Task: estimate the HSE06-D3(BJ)//r2SCAN+rVV10 result for the reaction Si2H6(g) → Si2H5* + H* (dissociative adsorption) at two neighbouring rebonded atoms at a step's foot (bare Si and bare Si) on clean Si(001)-(2×1) terraces separated by rebonded SB steps (slab model with a 4.73 nm² lateral cell) (remark: not checked against measurements; a structure isn't fully relaxed; the steps were kept buckled, though a level form with spins is lower in some methods).
Answer: reaction energy ΔE, separated reactants → product -2.69 eV

Q: What does r2SCAN+rVV10//rev-vdW-DF2 give for the reaction O2* → 2 O* on Ir(111) precovered with 3.1 acac per nm² (1.61 nm² cell, acac: acetylacetonate) (remark: the same calculation in rev-vdW-DF2 missed its lab check on clean surfaces' barriers; the layer rearranges into a lower form than its reference; an adsorbed state may be short-lived; the layer has a lower arrangement that the search missed; the barrier may be far too high, as the path may not begin at the reactant's lowest pose; counts from the reactant's rearranged layer; the top may be too high, as its layer is in a higher form than the reactant's; the search may have missed a lower arrangement of the layer)?
A: The transition-state energy relative to the adsorbed reactant is 0.36 eV.

Task: estimate the r²SCAN result for a Hᵢ center in α-Al₂O₃ (total magnetic moment 0 μB for q = +1 and 1 μB for q = 0) (remark: one charge is never the lowest (negative U); from an extrapolated curve; such values missed their lab check).
Answer: structural relaxation energy of the q = 0 state from the atomic positions of the q = +1 state 4.25 eV

Q: What does HISS give for a vacancy of O in monoclinic ZrO2 (P21/c) (on the O site with 4 Zr neighbours at a mean 2.21 Å, net spin 0 μB at charge 0 and 1 μB at charge -1) (remark: the host also self-traps holes; such values missed their lab check)?
A: The free-to-bound emission linewidth at 0 K (hole capture in charge state -1) is 0.50 eV.

Q: What does PBEsol ΔSCF on r2SCAN+rVV10 geometries give for a Cl atom (bonded to Al of the surface) of reacted AlMe2Cl (split into C2H6Al (on Al and F) and Cl (on Al)) on AlN(0001) surface with three F atoms per four surface Al atoms (areal coverage of 1.00 per square nanometer) (remark: not checked against measurements; the slab has an unscreened polarization field; other products may be lower)?
A: The core-level Cl 2p3/2 binding-energy shift (relative to Cl bonded to Al in gaseous AlMe2Cl) is -0.70 eV.

Q: What does r2SCAN+rVV10 give for single Ni atom on freestanding GaS monolayer with one S vacancy in the top S layer (relaxed adsorption configuration, approached from below) (remark: this method missed its lab check)?
A: The h above the central plane of the sheet is -2.20 Å.

Q: What does ωB97M-V/C-PCM//B3LYP-D4 give for aqueous-phase Si–O bond cleavage by H2O in a Si(CH₃)(OH)₂-OSi(OH)₃ cluster model of low-k organosilicate glass (extra explicit H2O: 3, medium: pure water, mechanism: associative) (remark: this method missed its lab check; the change with temperature is unreliable)?
A: The log10 of the Eyring rate constant per bond (s⁻¹) in pure water at 80 °C is -4.6 and the log10 of the Eyring rate constant per bond (s⁻¹) in pure water at 160 °C is -3.3.

Q: What does LC-ωPBE-D3(BJ)/SMD//B3LYP-D4 give for the breaking of the Ga-As bond in a cluster model of GaAs, Ga(OH)₂(H₂O)-AsH₂, on reaction with OH⁻ in the aqueous phase (1 further explicit water, etchant at 1 mol/L, hydrolysis) (remark: this method missed its lab check; includes the metal's uptake of water; the metal may hold too few waters; with so few waters the separated reactants lie too high, so the etchant seems too reactive)?
A: The Gibbs free energy of the reactant complex relative to the separated reactants at 25 °C is -67.0 kJ mol⁻¹, the free energy of TS1 (forming Ga-O, breaking Ga-As) relative to isolated reactants at 25 °C is 28.0 kJ mol⁻¹, the Gibbs energy of the intermediate relative to the separated reactants (with the bond broken and no new group other than water on the metal, 25 °C) is 9.2 kJ/mol and the ΔGPC relative to isolated reactants (T = 25 °C) is -69.6 kJ mol⁻¹.

Q: What does transition-state theory on optB88-vdW//r2SCAN+rVV10 give for the reaction Ru(chd)(CO)2* + H2 → Ru(chd)(CO)(H2)* + CO on methylated amorphous SiO2 (a model of SiOCH), with 2.8 Si-CH3 and 1.4 OH per nm², carrying the product of Ru(chd)(CO)3 → Ru(chd)(CO)2* + CO (1.45 nm² cell, gas at 10 Pa) (remark: not checked against measurements; an approximate top, which may be no true saddle; an unconfirmed saddle; one patch of a glass that a learned potential made; the slab may have a lower form; with estimated vibrations)?
A: The common logarithm of the net per-site reaction rate in s⁻¹ at 150 °C, competition from other reactions ignored is -14.6, the common logarithm of the net per-site reaction rate in s⁻¹ at 250 °C, competition from other reactions ignored is -11.3, the common logarithm of the net per-site reaction rate in s⁻¹ at 350 °C, competition from other reactions ignored is -9.1 and the common logarithm of the net per-site reaction rate in s⁻¹ at 450 °C, competition from other reactions ignored is -7.5.

Q: What does RPBE//rev-vdW-DF2 give for the reaction Ru(C2H5)Cp(CO)* → RuCp(CO)* + C2H5* on Ru(10-11) (remark: a bond is so stretched that an adsorbate may be little more than its pieces; the barrier may be far too high, as the path may not begin at the reactant's lowest pose; the path may not begin at the reactant's pose)?
A: The transition-state energy relative to the adsorbed reactant is 1.20 eV.

Task: estimate the rev-vdW-DF2 result for the loss of one H atom from adsorbed CHCHCHCHCHCH to the Rh(111) surface, leaving CHCHCHCHCHC* and H* (remark: this method missed its lab check).
Answer: transition-state energy relative to the adsorbed reactant 0.40 eV

Task: estimate the B2GP-PLYP-D3(BJ)//ωB97X-D3(BJ) result for dissociative electron attachment to gas-phase AlF₃(THF) yielding F⁻ and AlF₂(THF) (thf: tetrahydrofuran) (remark: not checked against measurements).
Answer: Eth (thermochemical, 0 K) 3.81 eV

Task: estimate the LAK on r2SCAN geometries result for an O atom (bonded to 1 In and 2 Ga; 2.65 Å from the defect) at an O vacancy holding one H (charge +1; as H on metal; the missing O was bonded to 2 Ga and 1 Zn; nearest metals Ga at 1.7 Å, Ga at 1.9 Å, Zn at 2.3 Å, Ga at 3.6 Å and In at 3.8 Å) in low-density non-crystalline InGaZnO₄ (mass density 4.75 g/cm³) (remark: such values missed their lab check; a learned potential made the glass).
Answer: ¹⁷O QCC (C_Q) 4.47 MHz

Task: estimate the r2SCAN + Boltzmann transport with a constant mean free path result for Ni₂MgP (Pnma) (DFT structure at the r2SCAN level, a axis longest and c shortest) (remark: this method missed its lab check; a component's sign depends on the scattering that is assumed; the bands' parts of the mean Hall coefficient nearly cancel, so unequal scattering could change even its sign; so anisotropic that a polycrystal's value can lie far from the mean).
Answer: low-field Hall coefficient R0 for H ∥ a at T = 295 K 1.28 ×10⁻¹⁰ m³/C, ordinary low-field Hall coefficient RH for B ∥ b at 295 K (negative for electrons) 1.20 ×10⁻¹⁰ m³/C, low-field ordinary Hall coeff. (295 K, B ∥ c, n-type negative) -2.88 ×10⁻¹⁰ m³/C and directionally averaged low-field Hall coefficient R0 at T = 295 K -0.135 ×10⁻¹⁰ m³/C

Q: What does r2SCAN+rVV10 give for Br₂ on clean RuAl(110) (coverage 1.00 per nm², reacted: split into 2 × Br (on Ru), 1 Br-Br bond opened) (remark: this method missed its lab check)?
A: The ΔE_ads, reactive, from the gas phase (exothermic < 0) is -4.90 eV.

Task: estimate the HSE06 + transition-state theory with r2SCAN prefactors result for amorphous gallium zinc oxide (Ga:Zn = 1:5 in atomic ratio) with interstitial hydrogen (sample #2, 150 atoms) (remark: a learned potential made the glass; the activation energy is too high, to judge by measurements).
Answer: activation energy of diffusion for the defect in the +1 charge state, 100–400 °C 1.26 eV and log10 D0 (cm²/s), q = +1, 100–400 °C -1.3

Task: estimate the PBE0-D3(BJ)//ωB97X-D3(BJ) result for dissociative electron capture by Sn(SiH₃)₃ in the gas phase giving Sn(SiH₃)₂ + SiH₃⁻ (remark: not checked against measurements).
Answer: Eth (thermochemical, 0 K) 0.69 eV

Task: estimate the rev-vdW-DF2 result for Si-terminated IrSi(011) with one Ir atom 0.6 Å below the surface replaced by N (nitrogen atom shifts off its nominal site on relaxing, crystal axes b < a < c) (remark: this method missed its lab check on pure metals).
Answer: energy change on replacing one iridium atom with nitrogen drawn from gaseous NH₃ less 3/2 H₂, the removed atom going to solid iridium 2.13 eV

Q: What does optB88-vdW//r2SCAN+rVV10 give for the reaction [C4H10O3P]H* + Hf(NMe2)4 → [C4H10O3P]Hf(NMe2)3* + HNMe2 (Hf(NMe2)4 = tetrakis(dimethylamido)hafnium) at a full inhibitor layer of butylphosphonic acid (bound by BuPO3H2 + OH* → PC4H10O3* + H2O; 3.4 per nm²), less one molecule per cell, on amorphous TiO2 with 4.1 OH per nm² (1.46 nm² cell) (remark: not checked against measurements; one patch of a glass that a learned potential made; the reference layer relaxed to a lower form)?
A: The reaction energy from the separated reactants to the adsorbed products is -2.62 eV and the net reaction energy with reactants and products at infinite separation is -1.91 eV.

Task: estimate the PW6B95-D3(BJ) on a saddle from the learned potential OrbMol-v2 result for the oxidative addition reaction W(CO)₅ + N₂H₄ → W(NH₂)₂(CO)₅ in the gas phase (remark: not checked against measurements; DFT didn't confirm this saddle).
Answer: electronic energy of the singlet transition state relative to the separated reactants 140.8 kJ mol⁻¹

Q: What does rev-vdW-DF2 with HSE06 band edges give for a Naᵢ center in bixbyite In₂O₃ (using elemental reference phases for the atomic chemical potentials) (remark: a lower state may be missing; not checked against measurements)?
A: The ΔHf (EF = E_VBM + Eg/2) is -0.83 eV and the energetically most favorable charge state, Fermi level halfway between VBM and CBM is 1 e.

Q: What does r2SCAN+rVV10 give for one H2O molecule in amorphous H₁₂Si₁₀₈ (a-Si:H, 10 at.% H) (at the bottleneck of one cell, ring of 8 Si atoms, centered 1.77 Å from the nearest atom of the unperturbed glass, shortest O–Si distance 1.91 Å) (remark: a learned potential made the glass; bonds of the glass change; for the intact gas, which may also react with the glass; a lower path may be missing)?
A: The length of the activated jump is 3.7 Å, the largest shift in position of a glass atom from before to after the hop is 1.6 Å, the migration energy Em for that individual jump from its shallower side, computed with coarser settings is 0.55 eV and the energy barrier for that single jump from its lower-energy side at coarser settings is 2.01 eV.

Q: What does RPBE ΔSCF on r2SCAN+rVV10 geometries give for a C atom (bonded to 3 H and Si) of gaseous trichloro(methyl)silane (SiMeCl3) (gas phase, single molecule)?
A: The C 1s photoelectron peak position on a vacuum-referenced binding-energy scale calibrated with one experimental line is 290.83 eV and the XPS chemical shift of C 1s vs. C bonded to 4 H in CH₄(g) is -0.01 eV.

Task: estimate the ωB97M-V//ωB97X-D3(BJ) result for the gas-phase dissociative ionization e⁻ + GeMe2(tBu) → GeMe2⁺ + tBu + 2 e⁻ (remark: not checked against measurements).
Answer: Eth (thermochemical, 0 K) 9.49 eV